Simulation summary

* Al₂TaC₃ (aluminum tantalum carbide) [P3̄m1]: PBEsol average DOS within approximately ±0.2 eV of the Fermi level 0.301 states/eV per atom, Hill shear modulus 114.7 GPa, Hill-averaged Young's modulus 295.0 GPa, c11 421.4 GPa, c12 137.5 GPa, c13 141.3 GPa
* Ti₂TaNbC₄ (titanium tantalum niobium carbide) [P2/m]: PBEsol average DOS within approximately ±0.2 eV of the Fermi level 0.301 states/eV per atom, Hill shear modulus 215.1 GPa, Hill-averaged Young's modulus 520.1 GPa, νH 0.209, longitudinal wave speed cL in a polycrystal 8.397 km s⁻¹, shear sound speed (polycrystalline) 5.094 km s⁻¹
* BiAlPAs [P4̄m2]: HSE06 average DOS within approximately ±0.2 eV of the Fermi level 0.101 states/eV per atom
* Sc-Hf-Ti compound ScHf₄Ti [Amm2], -1.2% biaxial strain in the (100) plane: optB86b-vdW average DOS within approximately ±0.2 eV of the Fermi level 0.760 states/eV per atom